| crystal | symmetry | functional | result |
|---|---|---|---|
| Fe2 Pd8 Zr1 | C2/m | r2SCAN meta-GGA | average net Bader charge per Zr atom 1.82 e; average net Bader charge per Fe atom 0.78 e; average net Bader charge per Pd atom -0.42 e |
| K1 La2 O6 Ru1 | P2<sub>1</sub>/c | r2SCAN meta-GGA | average net Bader charge per K atom 0.81 e; average net Bader charge per La atom 2.16 e; average net Bader charge per Ru atom 2.12 e; average net Bader charge per O atom -1.21 e |
| lithium thioantimonate (Li<sub>3</sub>SbS<sub>4</sub>) | I-42m | r2SCAN meta-GGA | in-plane (ab) electron effective mass 0.85 m_0; c-axis electron effective mass 4.0 m_0 |
| As2 Ca1 Ga2 O7 | R32 | r2SCAN meta-GGA | pressure coefficient of the band gap dE_g/dP -2.7 meV/GPa; theoretical change in band gap per unit volumetric strain 0.18 eV; theoretical logarithmic volume derivative of the minimum direct bandgap -0.21 eV; bulk modulus −V(∂P/∂V) 67.8 GPa |
| Ce1 Cl6 Rb1 Tl1 | P-31c | r2SCAN+rVV10 | E<sub>form</sub> -2.1 eV/atom |
| La1 S4 Si1 Tl1 | P2<sub>1</sub> | r2SCAN+rVV10 | formation energy relative to the convex hull 0.0 meV per atom; E<sub>coh</sub> 4.81 eV/atom; ρ 4.67 g/cm³; formation energy per atom including spin-orbit coupling -1.398 eV/atom |
| Au1 Ca4 Ir1 | C2/c | r2SCAN meta-GGA | Re ε<sub>r</sub> at 633 nm wavelength -6.0; ε″(633 nm) 12 |
| Ga1 Mn2 O6 Zn1 | P1 | r2SCAN+U | elastic stiffness constant C<sub>44</sub> 74.2 GPa; elastic stiffness constant C<sub>55</sub> 63.6 GPa; elastic stiffness constant C<sub>66</sub> 102 GPa; elastic stiffness constant C<sub>14</sub> -3.2 GPa; elastic stiffness constant C<sub>15</sub> 2.8 GPa; elastic stiffness constant C<sub>16</sub> -16.8 GPa |